Compound; System; Method; Remark; Result
H-covered AlN(000-1); reaction AlCH3(g) → AlCH3* (adsorption of a growth species), top layer 75% H-covered, surface cell of 1.00 nm²; r2SCAN+rVV10; "includes a rearrangement of the surface; its k-points omit Γ, so the gap may be too wide"; "highest occupied level of the slab (with the molecule adsorbed, relative to vacuum) -3.88 eV; lowest unoccupied level of the slab (with the molecule adsorbed, relative to vacuum) -2.16 eV"
clean monoclinic HfO2 (-111) surface; reaction H2O → OH* + H* (dissociative adsorption), simulation cell of area 1.31 nm²; r2SCAN+rVV10; -; "highest occupied level of the slab (before the step, relative to vacuum) -6.86 eV; lowest unoccupied level of the slab (before the step, relative to vacuum) -2.34 eV; change in the cell's outward dipole (at the transition state, from the surface before the step) 0.15 e Å"
OH-terminated SiO2(101) (α-cristobalite, single silanols, 4.9 OH nm⁻²); "etch step (*CH2)2(*O)SiF + HF(g) + NH3(g) → (*CH2)2SiF2 + *OH + NH3(g) (HF breaking the Si-O back bond, with NH3 as the proton's relay; CH2 in place of two of the site's O neighbours), in-plane cell area of 1.63 nm²"; r2SCAN+rVV10; -; "highest occupied level of the slab (before the step, relative to vacuum) -7.67 eV; lowest unoccupied level of the slab (before the step, relative to vacuum) -1.38 eV; highest occupied level of the slab (after the step, with any gaseous product gone, relative to vacuum) -7.75 eV; lowest unoccupied level of the slab (after the step, with any gaseous product gone, relative to vacuum) -1.39 eV"
Si(110) surface with each topmost Si atom bonded to one H atom; "etch step (*Si)(*SiH)SiBr2 → the surface without it + SiBr2(g) (SiBr2 leaving; once the site has reacted with 1 HBr), in-plane cell area of 1.25 nm²"; r2SCAN+rVV10; its k-points omit Γ, so the gap may be too wide; "highest occupied level of the slab (before the step, relative to vacuum) -5.57 eV; lowest unoccupied level of the slab (before the step, relative to vacuum) -3.58 eV; highest occupied level of the slab (after the step, with any gaseous product gone, relative to vacuum) -5.33 eV; lowest unoccupied level of the slab (after the step, with any gaseous product gone, relative to vacuum) -3.47 eV"
(100) germanium with a 2×1 dimer reconstruction and every dimer atom singly H-terminated; etch step (*Ge)2(*GeH)GeH + HBr(g) → (*Ge)(*GeH)GeHBr + *GeH (HBr breaking the Ge-Ge back bond), in-plane cell area of 1.28 nm²; r2SCAN+rVV10; its k-points omit Γ, so the gap may be too wide; "highest occupied level of the slab (before the step, relative to vacuum) -4.93 eV; lowest unoccupied level of the slab (before the step, relative to vacuum) -3.54 eV; highest occupied level of the slab (after the step, with any gaseous product gone, relative to vacuum) -5.24 eV; lowest unoccupied level of the slab (after the step, with any gaseous product gone, relative to vacuum) -3.82 eV"
hydroxylated α-Al2O3(0001), with 15.3 bridging OH per nm²; "reaction O-H* + (O)2WF4* → (O)3WF3* + HF (later ligand exchange; following O-H* + WF6 → O-WF5* + HF and then O-H* + O-WF5* → (O)2WF4* + HF; the grafted W is bonded to two O and one OH of the surface), 1.37 nm² cell"; r2SCAN+rVV10; -; "highest occupied level of the slab (before the step, relative to vacuum) -6.76 eV; lowest unoccupied level of the slab (before the step, relative to vacuum) -3.55 eV; highest occupied level of the slab (after the step, with any gaseous product gone, relative to vacuum) -6.83 eV; lowest unoccupied level of the slab (after the step, with any gaseous product gone, relative to vacuum) -3.37 eV"
clean monoclinic ZrO2 (-111) surface; reaction Ti(OiPr)4 → Ti(OiPr)3* + OiPr* (dissociative adsorption), simulation cell of area 1.33 nm²; r2SCAN+rVV10; -; "highest occupied level of the slab (before the step, relative to vacuum) -6.88 eV; lowest unoccupied level of the slab (before the step, relative to vacuum) -2.72 eV; change in the cell's outward dipole (with the products adsorbed, from the surface before the step) 0.65 e Å"
(2×1)-reconstructed Si0.5Ge0.5(100) surface with each dimer atom terminated by one hydrogen atom; etch step (*GeH)(*Si)2Si(OH) + H2O(g) + H2O(g) → (*GeH)(*Si)Si(OH)2 + *SiH + H2O(g) (H2O breaking the Si-Si back bond, with a second H2O as the proton's relay), Si site, nearest neighbors before the step: O 1.66 Å, Si 2.35 Å, Si 2.36 Å, Ge 2.47 Å, bond broken: 2.36 Å, cell area: 1.22 nm²; r2SCAN+rVV10; "its k-points omit Γ, so the gap may be too wide; one random arrangement of the alloy"; "highest occupied level of the slab (before the step, relative to vacuum) -4.98 eV; lowest unoccupied level of the slab (before the step, relative to vacuum) -3.36 eV; highest occupied level of the slab (after the step, with any gaseous product gone, relative to vacuum) -4.95 eV"